With one-shot HSE06 on r2SCAN+rVV10 orbitals and geometries, we obtain for a polar o-phase (Pca21) ZrO$_2$ (111) film with 5 layers of metal ions and vacuum on both sides (polar axis c, 1×2 cell, with 1 × (F⁻ added on the positive face and O replaced by F on the negative face) per 92 Å² cell) (remark: not checked against measurements; the k-mesh can miss a band edge) an ionization potential E$_{vac}$ − E$_{VBM}$ at the positively polarized surface of 7.32 eV, an ionization energy of the negative polar surface of 7.84 eV, an electron affinity (EA) on the face with positive polarisation charge of 2.51 eV, a χ (P⁻ surface) of 3.03 eV and a calculated E$_g$ (counting any surface states) of 4.81 eV.